compound	space group	system	theory	remark	result
amorphous Ga2O3	-	Ga atom (with a share of the trapped electrons; neighbours O at 1.87, 1.94 and 1.98 Å; nearest metal Ga at 2.43 Å; 1.41 Å from the defect) at an O vacancy (charge 0; the missing O was bonded to 3 Ga; nearest metals Ga at 1.4 Å, Ga at 1.6 Å, Ga at 2.3 Å, Ga at 3.1 Å and Ga at 3.6 Å)	DFT-r2SCAN	a learned potential made the glass	gain of s electrons in the atom's sphere (relative to the same atom without the defect) 0.13
gas-phase silylation Ir(EtCp)(CO)2 + SiH4 → Ir(SiH3)(CO)2 + EtCpH	-	EtCpH: 1-ethylcyclopentadiene	ωB97X-D3(BJ)	-	reaction entropy at 298 K and 1 bar 53.6 J/(mol K); zero-point contribution to the reaction enthalpy 5.1 kJ/mol
ZnInGaO4 (indium gallium zinc oxide)	No. 160	Ir on the Zn site, ordered model, charge +3, no free-carrier scattering, 1e20 defects/cm³, averaged over directions	PBEsol (partly with r2SCAN force constants) + T-matrix and Boltzmann transport	the same calculation in r2SCAN missed its lab check on dopants that give free carriers; the defect's scattering is probably a little low; the real, disordered material conducts heat much less well	lattice thermal conductivity at 300 K (free paths limited by boundaries to 20 nm) 4.03 W/(m K); lattice thermal conductivity at 300 K (free paths limited by boundaries to 100 nm) 6.25 W/(m K); lattice thermal conductivity at 300 K (free paths limited by boundaries to 1000 nm) 10.2 W/(m K)
amorphous InGaZn4O7 with an amorphous Al2O3 overlayer	-	added N atom (bonded to 4 Al at 1.84 to 1.86 Å; 2.1 Å into the amorphous Al2O3 from the interface) at an O vacancy with 2 N in place of 2 O beside it (charge 0; 0.7 Å into the amorphous Al2O3 from the interface) in a stack	PBEsol ΔSCF on HSE06 geometries	atoms' shifts narrowly missed their lab check; one small model of the interface; includes a wider rearrangement of the stack; atoms move off their sites	core-level N 1s binding energy (on a scale that puts the mean O 1s line of the amorphous Al2O3 at 531 eV, calibrated to one measured line of each element) 396.59 eV